[r²SCAN molecular dynamics] initially bare Mo(100), then modified (added S: 5.1 per nm²), recoil ejection of S from the surface, kick along the outward normal to the S atom, which has 5 S-Mo bonds to the surface and is outermost, 0.79 nm² cell at 0 K, one trajectory after a recoil of 7.471 eV: maximum restoring force F_max on S = 3.31 eV/Å, height of the S atom above its initial position when the force peaks = 1.34 Å, off-normal flight angle at the point of S escape = 0 °, kinetic energy of the outgoing sulfur atom transverse to the surface normal as it comes free = 0.00 eV, kinetic energy in the slab upon escape of the sulfur atom = 0.17 eV, largest displacement of any substrate atom when the sulfur atom breaks free of the surface = 0.24 Å